First-principles data

At the r²SCAN+rVV10 level, melt-quenched amorphous Sb₄₆S₅₄ (at.%) (remark: a learned potential made the glass; this method failed its lab check; its conductivities tend to be low) shows a Allen-Feldman thermal conductivity at 300 K of 0.190 W/(m K) and a thermal diffusivity at 300 K of 0.140 mm²/s.
At the r²SCAN+rVV10 level, melt-quenched amorphous C₈₇H₁₃ (ρ = 2.854 g/cm³) (remark: a learned potential made the glass) shows a Young's modulus of 580.237 GPa, a mean coordination of 3.614, a mean bond length of 1.510 Å, a formation energy of 0.477 eV/atom and a pressure of 11.996 GPa.
At the r²SCAN+rVV10 level, amorphous Ge39Sb12Se27S22 (remark: a learned potential made the glass; its conductivities tend to be high) shows a Cahill-Pohl minimum thermal conductivity at 300 K of 0.38 W/(m K), a Cahill-Pohl minimum thermal conductivity at high temperature of 0.39 W/(m K), a longitudinal speed of sound of 2.90 km/s and a transverse speed of sound of 1.64 km/s.
At the r²SCAN+rVV10 level, amorphous Sn31Zn30Si24Ga15 oxide (remark: a learned potential made the glass) shows an electronic dielectric constant of 3.48 and a static dielectric constant of 11.0.
At the r2SCAN meta-GGA level, melt-quenched amorphous Ni₆₀W₉Si₉N₂₂ (at.%) (remark: a learned potential made the glass; this method failed its lab check) shows a total thermal conductivity (600 K) of 8.53 W/(m K).
According to r²SCAN with HSE06's shift, melt-quenched amorphous HfO₂–Ta₂O₅–WO₃ (57.7 mol% HfO₂, 22.7 mol% Ta₂O₅, 19.6 mol% WO₃) (remark: a learned potential made the glass) has a computed Tauc gap of 4.254 eV and a refractive index at 633 nm of 2.047.
According to r²SCAN+rVV10, melt-quenched amorphous Si₀.₆₅Al₀.₂₁Zr₀.₁₄O₀.₇₄N₀.₇₇ (remark: a learned potential made the glass; this method failed its lab check; its conductivities tend to be low) has a Allen-Feldman thermal conductivity at 300 K of 1.07 W/(m K) and a thermal diffusivity at 300 K of 0.500 mm²/s.
According to r2SCAN meta-GGA, a-Co₈₂Nb₁₈ (at.%) (remark: a learned potential made the glass) has a density of 8.90 g/cm³.
At the r2SCAN meta-GGA level, melt-quenched amorphous ZrO₂–Nb₂O₅–La₂O₃ (81.7 mol% ZrO₂, 11.2 mol% Nb₂O₅, 7.1 mol% La₂O₃) (remark: a learned potential made the glass) shows a static dielectric constant of 25.441.
At the r²SCAN+rVV10 level, melt-quenched amorphous Ta₂O₅–Bi₂O₃ (83 mol% Ta₂O₅, 17 mol% Bi₂O₃) (remark: a learned potential made the glass) shows a mean Born charge (Bi) of 4.43 e, a mean Born charge (O) of -2.54 e and a mean Born charge (Ta) of 6.24 e.
At the r²SCAN+rVV10 level, melt-quenched amorphous N₅₅Si₄₅ (ρ = 2.986 g/cm³) (remark: a learned potential made the glass) shows a Young's modulus of 272.137 GPa, a mean coordination of 3.457, a mean bond length of 1.780 Å, a formation energy of -1.020 eV/atom and a pressure of -5.241 GPa.
At the r²SCAN+rVV10 level, melt-quenched amorphous Si₁₃As₃₁Se₅₆ (at.%) (remark: a learned potential made the glass; its conductivities tend to be high) shows a Cahill-Pohl minimum thermal conductivity at 300 K of 0.25 W/(m K), a Cahill-Pohl minimum thermal conductivity at high temperature of 0.25 W/(m K), a longitudinal speed of sound of 2.15 km/s and a transverse speed of sound of 1.12 km/s.
At the r²SCAN+rVV10 level, amorphous Hf80Y11Mg9 oxide (remark: a learned potential made the glass) shows a density of 8.510 g/cm³, a Young's modulus of 129.259 GPa, a mean coordination of the cations of 6.181, a mean bond length of 2.118 Å and a formation energy of -3.698 eV/atom.
At the r²SCAN+rVV10 level, melt-quenched amorphous TiO₂–Ta₂O₅ (95.3 mol% TiO₂, 4.7 mol% Ta₂O₅) (remark: a learned potential made the glass; this method failed its lab check; its conductivities tend to be low) shows a Allen-Feldman thermal conductivity at 300 K of 1.14 W/(m K) and a thermal diffusivity at 300 K of 0.431 mm²/s.
At the r²SCAN with HSE06's shift level, melt-quenched amorphous Al₂O₃–SnO₂–ZnO (22.7 mol% Al₂O₃, 44.2 mol% SnO₂, 33.1 mol% ZnO) (remark: a learned potential made the glass) shows a refractive index at 633 nm of 1.893.
At the r²SCAN+rVV10 level, melt-quenched amorphous ZnO–SiO₂–In₂O₃ (54.7 mol% ZnO, 33.5 mol% SiO₂, 11.7 mol% In₂O₃) (remark: a learned potential made the glass; this method failed its lab check; its conductivities tend to be low) shows a Allen-Feldman thermal conductivity (600 K) of 0.734 W/(m K).